Simulation summary

- Hf2AsP (No. 194), neutral arsenic antisite on the phosphorus site (As_P), simulation box of 32 atoms: DFT-PBEsol density of states within about 0.4 eV of the Fermi level 0.241 states/eV per atom
- Sc2FeRh5B2 (P4/mbm), Ta substituting for Sc, 1 in 8: DFT-PBEsol substitution energy 1.45 eV
- intermetallic PtAgCuAl3 (No. 25), zinc substitutional on copper (Zn_Cu), substituted fraction x = 1/4: BLYP density of states within about 0.4 eV of the Fermi level 0.390 states/eV per atom
- AuCu2SiS4 (I-42m), neutral Si-on-S antisite, 32-atom cell: DFT-PBEsol density of states within about 0.4 eV of the Fermi level 0.407 states/eV per atom